First-principles data

transition-state theory on optB88-vdW//r2SCAN+rVV10 gives the reaction O-[C6H15Si]* + HfCl4 → O-HfCl3* + [C6H15Si]Cl at a full inhibitor layer of (tert-butyl)(dimethylamino)dimethylsilane (bound by SiMe2(tBu)(NMe2) + H* → SiC6H15* + C2H7N; 2.1 per nm²), less one molecule per cell, on a-SiO2 (4.1 OH/nm²) (1.45 nm² periodic slab, gas held at 10 Pa) (remark: not checked against measurements; one patch of a glass that a learned potential made; the slab has a lower form; with estimated vibrations) a log10 of the net rate per site in s⁻¹, ignoring competing reactions (150 °C) of -11.5, a log10 of the net rate per site in s⁻¹, ignoring competing reactions (250 °C) of -9.2 and a log10 of the net rate per site in s⁻¹, ignoring competing reactions (350 °C) of -7.9.

optB88-vdW//r2SCAN+rVV10 predicts that the reaction Hf(NO3)4 → Hf(NO3)3* + NO3* at a full inhibitor layer of (dimethylamino)trimethylsilane (bound by SiMe3(NMe2) + H* → SiC3H9* + C2H7N; 2.5 per nm²) on a-HfO2 (6.7 OH/nm²) (surface cell area 1.19 nm²) (remark: not checked against measurements; one patch of a glass that a learned potential made) has a reaction energy (from the separated reactants to the adsorbed products) of -0.98 eV.

optB88-vdW//r2SCAN+rVV10 predicts that the reaction [C2H5O]* + Ru(EtCp)(dmpd) → dmpd* + [C2H5O]Ru(EtCp) (Ru(EtCp)(dmpd) = (2,4-dimethylpentadienyl)(ethylcyclopentadienyl)ruthenium) at a full inhibitor layer of ethanol (bound by EtOH → C2H5O* + ½ H2; 5.7 per nm²), less one molecule per cell, on bare (0001) face of ruthenium (surface cell area 1.57 nm²) (remark: not checked against measurements; from a constrained structure, not a true saddle) has a transition-state energy (relative to the separated reactants) of 2.66 eV and an activation barrier (from the adsorbed state) of 3.44 eV.

transition-state theory on rev-vdW-DF2//r2SCAN+rVV10 predicts that the reaction MoCp2H2 → C10H11Mo* + H* (by C-H scission; MoCp2H2 = bis(cyclopentadienyl)dihydridomolybdenum) at a full inhibitor layer of butanethiol (bound by BuSH → C4H9S* + ½ H2; 6.1 per nm²) on bare (110) face of tungsten (1.48 nm² periodic slab, gas held at 10 Pa) (remark: not checked against measurements; from a constrained structure, not a true saddle; with estimated vibrations) has a Arrhenius activation energy of the reaction from the adsorbed state (250 °C) of 6.07 eV, a log10 of the rate constant of the reaction from the adsorbed state in s⁻¹ (250 °C) of -46.2 and a log10 of the reaction probability per collision (250 °C) of -61.3.

transition-state theory on optB88-vdW//r2SCAN+rVV10 gives the reaction MoO2Cl2 → MoO2Cl* + Cl* on bare (110) face of copper (1.08 nm² periodic slab, gas held at 10 Pa) (remark: r2SCAN+rVV10 missed its lab check on sticking probabilities; a structure isn't fully relaxed; an upper limit; no saddle was found) a log10 of the net rate per site in s⁻¹, ignoring competing reactions (150 °C) of 4.3, a log10 of the net rate per site in s⁻¹, ignoring competing reactions (250 °C) of 4.2, a log10 of the net rate per site in s⁻¹, ignoring competing reactions (350 °C) of 3.6 and a log10 of the net rate per site in s⁻¹, ignoring competing reactions (450 °C) of 1.4.

rev-vdW-DF2//r2SCAN+rVV10 gives the reaction Co(C5H5)* + H2 → CoH* + CpH on TiN(111), with a full layer of O in the places of the next N, and H on one O in three, carrying the product of O-H* + CoCp2 → O-Co(C5H5)* + CpH (0.93 nm² cell) (remark: not checked against measurements; the precursor's own reaction is doubtful; the reference surface isn't in its lowest form) an activation barrier (from the adsorbed state) of 0.52 eV, a transition-state energy (relative to the separated reactants) of 0.40 eV, a largest barrier from a minimum on the path itself of 0.70 eV, a reaction energy (from the separated reactants to the adsorbed products) of 0.12 eV, a reaction energy (from the separated reactants to the separated products) of 2.04 eV and a reaction energy (from the separated reactants to the separated products, with the surface annealed) of 1.82 eV.

transition-state theory on optB88-vdW//r2SCAN+rVV10 predicts that the reaction O-[C4H12NSi]* + MoCl5 → O-MoCl4* + [C4H12NSi]Cl at a full inhibitor layer of bis(dimethylamino)dimethylsilane (bound by SiMe2(NMe2)2 + H* → SiC4H12N* + C2H7N; 2.0 per nm²) on beta-Si3N4 (0001) with 6.0 OH and 6.0 NH groups per nm² (1.50 nm² periodic slab, gas held at 10 Pa) (remark: not checked against measurements; an unconfirmed saddle; the separated products may be too high; the slab has a lower form; with estimated vibrations) has a log10 of the net rate per site in s⁻¹, ignoring competing reactions (250 °C) of -28.7, a log10 of the net rate per site in s⁻¹, ignoring competing reactions (400 °C) of -22.5 and a log10 of the net rate per site in s⁻¹, ignoring competing reactions (550 °C) of -18.5.